ThCr<sub>2</sub>B<sub>6</sub> (space group Immm, no. 71) (uniaxially strained by -3% along [001]) was studied in SevenNet-l3i5 (machine-learned potential), where its strain energy equals 9.454 meV per atom and its uniaxial stress σ (positive in tension) equals -10.55 GPa. Within SevenNet-0 (machine-learned potential), a two-dimensional structure of NbReS<sub>4</sub> (biaxial strain ε<sub>∥</sub> = +4.8%) is found to have a strain energy of 48.72 meV per atom and an average in-plane stress σ<sub>2D</sub> (+ tensile, − compressive) of 4.748 N/m.